TeSePtS6 (Cm, #8)
functional: PET-MAD-S 1.6+D3(BJ) (machine-learned potential)
remark: doubtful: the cell and its end members may not have kept one structure
formation energy referenced to the C2/m phases of Te2PtS6 and Se2PtS6: 2.415 meV atom⁻¹